NbCo4B2 in Cmmm; r2SCAN meta-GGA (remark: metallic, and in good metals electrons carry most of the heat); bulk over shear modulus 1.74; longitudinal sound speed 7.35 km/s; transverse sound speed 4.19 km/s; mean sound speed 4.66 km/s; Debye temperature 645 K; minimum lattice thermal conductivity 1.9 W/(m K)
Cu6TiTaS8 in P-4m2; r2SCAN meta-GGA; formation energy -0.73 eV/atom